Simulation summary

crystal; symmetry; system; functional; remark; result
As1 Co1 Li1; P4/nmm, tetragonal; (0 0 1) surface plane, thickness t = 12.1 Å; DFT (LDA); -; density of states within about 0.2 eV of the Fermi level 0.756 states/eV per atom
WMoSi4; C2/m; (100) surface, 15.7 Å film; DFT-PBEsol; -; density of states within about 0.2 eV of the Fermi level 0.304 states/eV per atom
Cr3 Fe4; C2/m, monoclinic; (1 0 0) surface plane, thickness t = 4.1 Å; DFT-PBEsol; doubtful; "density of states within about 0.2 eV of the Fermi level 1.073 states/eV per atom; spin polarisation near the Fermi level 21.94 %; largest spin moment on one atom 3.017 μB"
Ca2SnGe; Amm2; (010) surface, 9.3 Å film; DFT-r2SCAN; -; density of states within about 0.2 eV of the Fermi level 0.546 states/eV per atom
Au1 Pt1; -; (110)-oriented film, ~8 Å thick, outermost Au replaced by Al; DFT (LDA); -; density of states within about 0.2 eV of the Fermi level 0.430 states/eV per atom
Si2 Zr1; Fddd, orthorhombic; (0 0 1) surface plane, thickness t = 6.7 Å; DFT-PBEsol; -; density of states within about 0.2 eV of the Fermi level 0.731 states/eV per atom
Heusler FeCo2Ge; Fm-3m, cubic; -; DFT-PBEsol; doubtful; "density of states within about 0.2 eV of the Fermi level 0.889 states/eV per atom; spin polarisation near the Fermi level -56.70 %"
B2 Nb1 Ti1; Amm2, orthorhombic; (0 1 0) surface plane, thickness t = 6.5 Å; DFT-r2SCAN; -; density of states within about 0.2 eV of the Fermi level 0.663 states/eV per atom
RuCoAl4; R-3m; -; DFT-PBEsol; -; density of states within about 0.2 eV of the Fermi level 0.504 states/eV per atom
Ge1 Sn1; R-3m, rhombohedral; (0001) surface plane, H-terminated 21.5 Å slab; DFT-PBEsol; -; density of states within about 0.2 eV of the Fermi level 0.035 states/eV per atom
N3 Ti2 Zr1; P-3m1, trigonal; (10-10) surface plane, thickness t = 10.6 Å; DFT-PBE; -; density of states within about 0.2 eV of the Fermi level 0.491 states/eV per atom
rutile VO2; P42/mnm; (001) surface, 5.7 Å film; DFT-PBE; -; "density of states within about 0.2 eV of the Fermi level 0.499 states/eV per atom; spin polarisation near the Fermi level 99.60 %; largest spin moment on one atom 1.112 μB"
Si6 Ta2 W1; C222, orthorhombic; (0 0 1) surface plane, thickness t = 13.0 Å; DFT-PBE; -; density of states within about 0.2 eV of the Fermi level 0.586 states/eV per atom
Ge1 Si3 Zr2; C2, monoclinic; (1 0 0) surface plane, thickness t = 4.5 Å; DFT-PBE; -; density of states within about 0.2 eV of the Fermi level 0.594 states/eV per atom
Au; Fm-3m; (111) surface, 16.5 Å film; WC; -; density of states within about 0.2 eV of the Fermi level 0.305 states/eV per atom
Ge1 Se4 Sn1; P2/m, monoclinic; nanosheet, 3-layer; DFT (LDA); doubtful; density of states within about 0.2 eV of the Fermi level 0.136 states/eV per atom